compound & symmetry & method & result & experimental value \\
\hline
Sr$_{2}$Mg$_{2}$O(BO$_{3}$)$_{2}$ & R-3m & HSE06 & calculated lowest direct bandgap 3.81 eV & - \\
AlRhO3 & R3m & HSE06 & calculated lowest direct bandgap 3.89 eV & - \\
NbBO4 & I41/amd & HSE06 & calculated lowest direct bandgap 4.33 eV; calculated electronic band gap E$_{g}$ with SOC included 4.30 eV; ρ 5.29 g/cc; E$_{hull}$ (compound itself excluded from the hull) -27 meV/atom & density 5.27 g/cm³ (zircon type, X-ray density) \\
GaAsO4 & I41md & r2SCAN & calculated lowest direct bandgap 1.17 eV & - \\
Ag$_{2}$AuTaTe$_{4}$ & P-42m & HSE06 & calculated lowest direct bandgap 2.14 eV & - \\
Sn$_{5}$O$_{9}$ & P2/m & HSE06 & calculated lowest direct bandgap 1.83 eV & - \\
BaZrTe3 & Pnma & HSE06 & calculated lowest direct bandgap 0.34 eV & - \\
Zn$_{2}$AsP & Pca2$_{1}$ & r2SCAN & calculated lowest direct bandgap 1.20 eV & - \\